Calculated properties

PET-MAD-S 1.6 (machine-learned potential) run on Cd3SbAs [Cmme] finished: formation energy = 0.02 eV per atom